Computed values

| compound | case | method | remark | result |
|---|---|---|---|---|
| Ga dangling bond (backed by two As and one O) with Ge in place of the Ga near the interface of Al2O3 on Ga-terminated GaAs(001) | depth 0.7 Å in GaAs from interface 1, upper cation-terminated GaAs(001)/Al$_2$O$_3$ interface | HSE06 | one site in one model; this method missed its lab check | (+1/0) charge transition level above the VBM of GaAs 0.04 eV |
| H interstitial defect near the HfO$_2$–GaAs(110) interface | 1.9 Å into the GaAs from interface 2, the lower (110) face of GaAs against HfO2, bonded to 1 As + 1 Ga at charge +1, bonded to 1 Ga at charge -1 | TASK | one site in one model; includes a wider rearrangement of the stack; not converged with the cell's size; its depth differs with its charge; the same calculation in HSE06 missed its lab check | (+1/-1) charge transition level above the VBM of GaAs 0.43 eV |
| an As vacancy near the interface of pseudomorphic Al0.25Ga0.75As on GaAs(001) | 7.8 Å into the Al0.25Ga0.75As from interface 2, at a site bonded to 1 Al + 3 Ga | r2SCAN | one site in one model; a metastable level in HSE06; the same calculation in HSE06 missed its lab check | (+1/0) charge transition level above the VBM of GaAs 0.40 eV; (0/-1) charge transition level above the VBM of GaAs 0.40 eV |
| As vacancy near the interface of pseudomorphic In$_{0.5}$Ga$_{0.5}$P on GaAs(001) | in GaAs, 2.1 Å from interface 1, bonded to 4 Ga atoms | TASK | one site in one model; a metastable level in HSE06; the same calculation in HSE06 missed its lab check | (+1/0) charge transition level above the VBM of GaAs 0.66 eV; (0/-1) charge transition level above the VBM of GaAs 0.66 eV |